GGA-PBEsol gives Ir3Si (Pm-3m) a density of states within about 0.2 eV of the Fermi energy of 0.926 states/eV per atom, a mean Fermi speed of 3.003 10⁵ m/s, a G$_H$ of 150.7 GPa, a Hill-averaged Young's modulus of 392.5 GPa, an elastic tensor component C$_{11}$ of 475.2 GPa and an elastic tensor component C$_{12}$ of 257.8 GPa.
GGA-PBE predicts that AlB2-type B$_2$Zr (P6/mmm, no. 191) ((10-10)-plane biaxial strain: +1%) has a density of states within about 0.2 eV of the Fermi energy of 0.103 states/eV per atom.
GGA-PBEsol gives hcp Ru (P63/mmc) (at 3 GPa) a density of states within about 0.2 eV of the Fermi energy of 0.753 states/eV per atom, a mean Fermi speed of 7.073 10⁵ m/s, a G$_H$ of 220.8 GPa, a Hill-averaged Young's modulus of 550.9 GPa, an elastic tensor component C$_{11}$ of 650.4 GPa and an elastic tensor component C$_{12}$ of 219.6 GPa. In experiments on Ru (P63/mmc) at ambient pressure, the shear modulus is 176 GPa. In experiments on Ru (hcp, P63/mmc) at ambient pressure, the Young's modulus is 414 GPa (293 K, static), the C11 is 562.6 GPa (single crystal, 298 K, adiabatic) and the C12 is 187.8 GPa (single crystal, 298 K, adiabatic).
r²SCAN predicts that L12 In$_3$Y has a density of states within about 0.2 eV of the Fermi energy of 0.420 states/eV per atom, a mean Fermi speed of 7.554 10⁵ m/s, a direction-averaged Drude plasma frequency of 6.549 eV and a ρ × λ (directional average) of 10.92 10⁻¹⁶ Ω m².
GGA-PBEsol gives NbWCN (P3m1) a density of states within about 0.2 eV of the Fermi energy of 0.248 states/eV per atom, a mean Fermi speed of 3.920 10⁵ m/s, a direction-averaged Drude plasma frequency of 3.762 eV, an intraband plasma frequency ω$_p$ (E ∥ ab) of 3.916 eV, an intraband plasma frequency ω$_p$ (E ∥ c) of 3.433 eV and a ρ × λ (directional average) of 20.76 10⁻¹⁶ Ω m².
GGA-PBEsol gives ε-Ti2N (P42/mnm) (+3.6% biaxial strain in the (001) plane, other dimensions held) a density of states within about 0.2 eV of the Fermi energy of 0.504 states/eV per atom, a direction-averaged Drude plasma frequency of 3.579 eV, an intraband plasma frequency ω$_p$ (E ∥ ab) of 2.867 eV, an intraband plasma frequency ω$_p$ (E ∥ c) of 4.690 eV, a ρ × λ (directional average) of 13.62 10⁻¹⁶ Ω m² and a (ρλ)_ab of 20.97 10⁻¹⁶ Ω m².
optB88-vdW predicts that Cu3AsS4 (I-42m) (remark: doubtful) has a density of states within about 0.2 eV of the Fermi energy of 0.172 states/eV per atom.
LDA (VWN) gives B1 SeY a density of states within about 0.2 eV of the Fermi energy of 0.485 states/eV per atom and a mean Fermi speed of 8.656 10⁵ m/s.
GGA-PBEsol predicts that BaRh2 (Fd-3m) (on the lattice of BaPt2) has a density of states within about 0.2 eV of the Fermi energy of 1.419 states/eV per atom.
rSCAN predicts that B2 LaZn has a density of states within about 0.2 eV of the Fermi energy of 1.008 states/eV per atom and a mean Fermi speed of 4.062 10⁵ m/s.
PW91 predicts that cubic InTe (Fm-3m, no. 225) (at p = 8 GPa) has a density of states within about 0.2 eV of the Fermi energy of 0.408 states/eV per atom and a mean Fermi speed of 11.16 10⁵ m/s.
r²SCAN gives beta-tin Ge (I4$_1$/amd, no. 141) a density of states within about 0.2 eV of the Fermi energy of 0.357 states/eV per atom and a mean Fermi speed of 14.35 10⁵ m/s.